Compound & Symmetry & System & Method & Remark & Result \\
\hline
Pd₁₂AuBi₃ & P4/mmm & Zn substituting for Pd (Zn_{Pd}) (site 2 of 5), substituted fraction x = 1/24 & r²SCAN & - & average DOS within approximately ±0.4 eV of the Fermi level 0.507 states/eV per atom \\
ZrPd₂ & I4/mmm & - & r²SCAN & - & average DOS within approximately ±0.4 eV of the Fermi level 0.520 states/eV per atom \\
HfCo₆Ge₄Si₂ & P312 & Zn substituting for Ge (Zn_{Ge}) (site 1 of 3), substituted fraction x = 1/12 & GGA-PBEsol & doubtful: the cells may differ in a second way, such as a distortion that only some of them made, so their differences needn't come from the stated change & average DOS within approximately ±0.4 eV of the Fermi level 0.694 states/eV per atom \\
HfPtNi₄ & F-43m & - & AM05 & - & average DOS within approximately ±0.4 eV of the Fermi level 1.168 states/eV per atom \\
Ti₃GaC & Pm-3m & neutral Ga self-interstitial (Gaᵢ), 40-atom supercell & r²SCAN & - & average DOS within approximately ±0.4 eV of the Fermi level 0.699 states/eV per atom \\
HfMn₂Pt₉ & P4/mmm & - & mBEEF & - & average DOS within approximately ±0.4 eV of the Fermi level 0.666 states/eV per atom; spin polarization ratio near the Fermi energy 21.70 %; highest spin moment of any atom 4.169 μB \\
TiGa & P-1 & neutral H interstitial (Hᵢ), 32-atom supercell & BEEF-vdW & - & average DOS within approximately ±0.4 eV of the Fermi level 0.750 states/eV per atom \\
BaSrAg₂Zn₂ & P-3m1 & neutral Sr monovacancy (V_{Sr}), 24-atom supercell & GGA-PBEsol & - & average DOS within approximately ±0.4 eV of the Fermi level 0.632 states/eV per atom \\